Computed values

* Hf2 Nb1 Te6 in P-31m, #162: SCAN (remark: doubtful: it includes the strain energy of another functional's geometry) energy of mixing from HfTe2 and NbTe2 in the P-3m1 structure 36.64 meV/atom